Computed values

| formula | space group | case | method | remark | result | expt. |
|---|---|---|---|---|---|---|
| BaSr2CdTe4 | P2/m | - | GGA-PBEsol | without LO-TO splitting | maximum zone-center phonon frequency (no LO-TO splitting) 150 cm-1 | - |
| Ti<sub>2</sub>FeIr<sub>2</sub>PtAl<sub>2</sub> | P-4m2 | - | optB88-vdW | - | computed bandgap energy 0.00 eV | - |
| YHf<sub>2</sub>Ir<sub>2</sub> intermetallic | Fmmm | - | PET-OMat-S (machine-learned potential) | - | atomic volume 21.9 Å³ per atom | - |
| Sr<sub>3</sub>BiBr<sub>3</sub> (strontium bismuth bromide) | Pm-3m | - | WC | without LO-TO splitting | maximum zone-center phonon frequency (no LO-TO splitting) 154 cm-1 | - |
| ZrSn<sub>3</sub>Se<sub>8</sub> (zirconium tin selenide) | P2/m | - | r2SCAN+rVV10 | - | VRH shear modulus G 17.83 GPa; aggregate Young's modulus Y (VRH) 44.99 GPa; VRH Poisson's ratio 0.262 | - |
| ZnInGaSe<sub>2</sub>STe | P1 | - | PET-MAD-S 1.6 (machine-learned potential) | - | lowest Γ-point phonon frequency excluding acoustic modes (imaginary reported as negative) 66.04 cm-1 | - |
| CdGaSbSe | R3m | lattice parameters set to CdGaAsSe values | r2SCAN meta-GGA | - | average nearest-neighbor distance 2.471 angstrom; average Sb-site bond length (4 nearest neighbors) 2.569 angstrom | - |
| Li<sub>2</sub>ThSnSe<sub>4</sub> (lithium thorium tin selenide) | P2/m | (001) biaxial strain, ε = -1% | GGA-PBEsol | - | energy difference ΔE with respect to the unstrained lattice 1.112 meV atom⁻¹; direction-averaged in-plane stress σ<sub>ip</sub> (positive for tension) -0.751 GPa | - |
| ScAl<sub>4</sub>N<sub>5</sub> (scandium aluminum nitride) | I4/m | - | PET-MAD-S 1.6 (machine-learned potential) | - | stiffness matrix element C44 244.3 GPa; VRH Poisson's ratio 0.176; longitudinal acoustic velocity (polycrystalline average) 10.99 km/s; transverse elastic wave velocity in the polycrystal 6.892 km/s; Debye temperature from elastic constants 1091 K | - |
| Ca<sub>2</sub>RhCuGa intermetallic | Imm2 | P = 1.5 GPa | r2SCAN meta-GGA | - | a-axis lattice constant 4.153 angstrom; unit-cell parameter b 8.913 angstrom; lattice parameter c 5.421 angstrom; volumetric mass density 5.235 g/cm3; average nearest-neighbor distance 2.700 angstrom; shortest bond length from Ca to its first coordination sphere 3.023 angstrom | - |
| LuSc3S4F4 | I4mm | +0.75% biaxial strain in the (110) plane | r2SCAN meta-GGA | - | out-of-plane strain ε<sub>⊥</sub> for the (110) orientation -0.690 % | - |
| TiB | P21/m | - | r2SCAN meta-GGA | - | a-axis lattice constant 3.280 angstrom; unit-cell parameter b 3.048 angstrom; lattice parameter c 4.539 angstrom; volumetric mass density 4.604 g/cm3; average nearest-neighbor distance 2.085 angstrom; Ti–neighbour distance averaged over the 7 closest atoms 2.381 angstrom | TiB (orthorhombic, Pnma): density = 4.56 g/cm³ (theoretical (X-ray) density) |
| NaAlS2 | P-3m1 | - | GGA-PBEsol | - | CBM effective mass 0.46 m_e | - |
| Sr<sub>2</sub>Ag<sub>3</sub>In intermetallic | Cm | - | PET-MAD-S 1.6 (machine-learned potential) | without LO-TO splitting | maximum zone-center phonon frequency (no LO-TO splitting) 143 cm-1 | - |
| GaAl3BP5 | R3m | +2% biaxial strain in the (0001) plane | GFN1-xTB (tight binding) | - | energy difference ΔE with respect to the unstrained lattice 7.935 meV atom⁻¹; direction-averaged in-plane stress σ<sub>ip</sub> (positive for tension) 3.100 GPa | - |
| SrBi2O6 | P-31m | - | GGA-PBEsol | without LO-TO splitting | maximum zone-center phonon frequency (no LO-TO splitting) 560 cm-1 | - |